Computed values

At the r²SCAN level, ordered Mg0.4Cd0.2Zn0.4Te [Imm2] shows a mean electron effective mass of 0.15 electron masses.
According to rev-vdW-DF2, MgB [R-3m] has a density of states within about 0.2 eV of the Fermi level of 0.225 states/eV per atom and a mean Fermi velocity of 7.621 10⁵ m/s.
At the r2SCAN+D3(BJ) level, Nb4N3 [Cmmm] shows a volume of 11.8 Å³ per atom.
At the r2SCAN+D3(BJ) level, NbS2F2 [P-1] shows a lowest optical phonon at the zone centre (negative if imaginary) of 120.3 cm⁻¹.
At the PET-OMat-S+D3(BJ) (machine-learned potential) level, ordered Cd0.75Zn0.25S0.25Te0.75 [R3m] (-3% (11-20) biaxial strain) shows a volume of 29.6 Å³ per atom.
At the PET-OMat-S (machine-learned potential) level, Sn2Ge7Si3 [P3m1] (+3% shear strain between [1-100] and [11-20]) shows an energy relative to the unstrained cell of 2.426 meV/atom and a shear stress of 1.072 GPa.
At the rev-vdW-DF2 level, α-N [Pa-3] shows a volume of 21.4 Å³ per atom.
At the r²SCAN level, YCuSSe [P3m1] shows a formation energy of -1.54 eV per atom.